{"compound": "zinc-blende SrO", "experiment": "SrO (NaCl type, Fm-3m): formation enthalpy = -592 kJ/mol (298 K)", "method": "r2SCAN+rVV10", "ΔEf [eV per atom]": -2.80}
{"compound": "MnFeAl", "space_group": "P63/mmc", "method": "r²SCAN", "density ρ [g cm⁻³]": 5.71, "energy relative to competing phases [meV per atom]": 68, "crystal binding energy relative to isolated atoms [eV per atom]": 3.99, "total DOS at the Fermi energy [per eV per atom]": 0.28}
{"compound": "NaSr₇Ti₄V₄N₁₆", "space_group": "Cm, monoclinic", "system": "double counting: fixed, bands: r2scan, kelvin: 600", "method": "r2SCAN+DMFT at 600 K with a fixed double counting, paramagnetic", "band gap of the paramagnetic state from DMFT [eV]": 0.0, "largest screened local moment along one axis from paramagnetic DMFT [Bohr magnetons]": 0.49, "largest unscreened (instantaneous) local moment along one axis within DMFT [Bohr magnetons]": 1.67}
{"compound": "Cr2RuSb6", "space_group": "I4/mmm", "method": "r2SCAN+rVV10", "remark": "the magnetic order is undecided", "maximum atomic magnetic moment μ_max [Bohr magnetons]": 3.66, "magnetisation μ0M [T]": 0.02, "magnitude of the spin polarization at the Fermi level [%]": 30, "energy by which FM order is favored over the best competing order [meV per magnetic atom]": -1}
{"compound": "InVO₄", "space_group": "P2₁, monoclinic", "method": "r²SCAN", "calculated smallest valence-to-conduction band separation at the same k-point [eV]": 2.25}
{"compound": "NaMnCrO4", "space_group": "Imma", "method": "classical Monte Carlo in a field (on HSE06's couplings and r2SCAN+U's moments)", "volumetric ΔS_max magnitude (0–5 T) [mJ/(cm³ K)]": 86, "maximum magnetocaloric entropy change per unit mass at 5 T [J/(kg K)]": 20.4}
{"compound": "In₂Ge", "space_group": "P3̄m1, trigonal", "method": "r²SCAN", "magnetic moment per atom [μB per atom]": 0.00}
{"compound": "TiGeO₄", "space_group": "I4₁/a, tetragonal", "method": "HSE", "calculated band gap [eV]": 4.31}
{"compound": "Ag₄RuO₅", "space_group": "I4/m, tetragonal", "method": "r²SCAN", "magnetic moment per atom [μB per atom]": 0.00}
{"compound": "MnInO(AsO₄)", "space_group": "P2₁/c, monoclinic", "method": "r2SCAN+U+rVV10", "atomic volume [Å3/atom]": 12.6}
{"compound": "As₂Te₃", "space_group": "R3c, rhombohedral", "system": "(112̄0) facet", "method": "r2SCAN+D4", "γ_surf [J m⁻²]": 0.39}
{"compound": "PtVSbS₆", "space_group": "P312, trigonal", "method": "r2SCAN+rVV10", "density ρ [g cm⁻³]": 4.97, "crystal binding energy relative to isolated atoms [eV per atom]": 4.15}